DFT results

We ran DFT (r2SCAN) on Sr3WN3 (space group #176) and found that its net magnetic moment μ is 0.00 μB per atom.
When MnBO3 (space group C2/c) is calculated with DFT (r2SCAN), the net magnetic moment μ is 0.00 μB per atom.
We ran r2SCANh on Sc4ZrN4 (space group #166) and found that its net magnetic moment μ is 0.00 μB per atom.
When Cd3BeTe4 (space group I-42m) is calculated with r2SCAN+rVV10, the net magnetic moment μ is 0.00 μB per atom.
We ran r2SCAN+rVV10 on Cu2CdGeTe2Se2 (space group #5) and found that its net magnetic moment μ is 0.00 μB per atom.
When TbGeO3Cl (space group #12) is calculated with DFT (r2SCAN) (remark: 4f moments left out), the net magnetic moment μ is 0.00 μB per atom.
When Sr16MnV7O32 (space group Pmmm) is calculated with r2SCAN+U (remark: the magnetic order is undecided), the net magnetic moment μ is 0.00 μB per atom.
We ran r2SCAN+rVV10 on NiSnS (space group #198) and found that its net magnetic moment μ is 0.00 μB per atom.
We ran r2SCAN+rVV10 on BaHf(BO3)2 (space group #167) and found that its net magnetic moment μ is 0.00 μB per atom.
When Tl2S (space group #164) is calculated with r2SCAN+rVV10, the net magnetic moment μ is 0.00 μB per atom.
When Bi3(Se2O5)(SeO3)3F (space group P21) is calculated with DFT (r2SCAN), the net magnetic moment μ is 0.00 μB per atom.
We ran r2SCAN+rVV10 on Cs2GaF5 (space group Pnma) and found that its net magnetic moment μ is 0.00 μB per atom.